Simulation summary

r²SCAN run on NaEuCu2F8 in #97 finished: electron density of states mass = 13 m_e, effective density of conduction states at 300 K = 1.2e+21 per cm³, distance to the next conduction band of its spin = 4.71 eV, distance to the conduction bottom of the other spin = 1.52 eV, hole mass = 24 m_e, hole density of states mass = 9.4 m_e
r2SCAN+U+rVV10 run on Cs2NiAuO4 in #43 finished: electron density of states mass = 17 m_e, effective density of conduction states at 300 K = 1.8e+21 per cm³, distance to the next conduction band of its spin = 0.00 eV, hole mass = 2.5 m_e, hole density of states mass = 3.2 m_e, effective density of valence states at 300 K = 1.4e+20 per cm³
HSE run on Ni3Te2Se4 in #12 finished: calculated band gap = 0.00 eV
r²SCAN run on Fe4Zn in #87 finished: mean Bader basin volume (Fe) = 12.0 Å³, mean Bader basin volume (Zn) = 12.6 Å³